DFT results

[r2SCAN] Pt3Ag4 (C2/m): Pt 5d projected DOS at the Fermi level (states/eV per Pt atom) = 0.64, Ag 4d projected DOS at the Fermi level (states/eV per Ag atom) = 0.052
[r2SCAN] PtNbSi (Pnma): Nb 4d projected DOS at the Fermi level (states/eV per Nb atom) = 0.90, Pt 5d projected DOS at the Fermi level (states/eV per Pt atom) = 0.34, Si 3p projected DOS at the Fermi level (states/eV per Si atom) = 0.16
[r2SCAN] AlNb5Sb2 (I4/mcm): Nb 4d projected DOS at the Fermi level (states/eV per Nb atom) = 0.62, Al 3p projected DOS at the Fermi level (states/eV per Al atom) = 0.11, Sb 5s projected DOS at the Fermi level (states/eV per Sb atom) = 0.005, Sb 5p projected DOS at the Fermi level (states/eV per Sb atom) = 0.080
[r2SCAN] Cu5Pt5Sr2 (Pmmm): Sr 4d projected DOS at the Fermi level (states/eV per Sr atom) = 0.11, Pt 5d projected DOS at the Fermi level (states/eV per Pt atom) = 0.41, Cu 3d projected DOS at the Fermi level (states/eV per Cu atom) = 0.13
[r2SCAN] Hf4Sc3 (P6_3/m): Sc 3d projected DOS at the Fermi level (states/eV per Sc atom) = 1.08, Hf 5d projected DOS at the Fermi level (states/eV per Hf atom) = 0.81
[r2SCAN] In3Au4Si (Pmm2): Au 5d projected DOS at the Fermi level (states/eV per Au atom) = 0.070, In 5s projected DOS at the Fermi level (states/eV per In atom) = 0.098, In 5p projected DOS at the Fermi level (states/eV per In atom) = 0.27, Si 3p projected DOS at the Fermi level (states/eV per Si atom) = 0.46
[r2SCAN] In8Mg4Ba (I4/mmm): Ba 5d projected DOS at the Fermi level (states/eV per Ba atom) = 0.43, In 5s projected DOS at the Fermi level (states/eV per In atom) = 0.13, In 5p projected DOS at the Fermi level (states/eV per In atom) = 0.35
[r2SCAN] CrHfSi (Pnma): Hf 5d projected DOS at the Fermi level (states/eV per Hf atom) = 0.62, Cr 3d projected DOS at the Fermi level (states/eV per Cr atom) = 0.68, Si 3p projected DOS at the Fermi level (states/eV per Si atom) = 0.16